Calculated properties

α-quartz SiO$_2$(10$\bar{1}$0) surface with 7.6 vicinal Si-OH groups per nm², etch step (*O)3Si(OH) + HF(g) → (*O)2SiF(OH) + *OH (HF breaking the Si-O back bond), simulation box with 1.31 nm² in-plane area; HSE06-D3(BJ)//r2SCAN+rVV10 with a CCSD(T) cluster correction (remark: r2SCAN+rVV10 missed its lab check on barriers); reaction barrier measured from the adsorbed initial state 2.18 eV; transition state energy E$_{TS}$ referenced to the free reactants 1.55 eV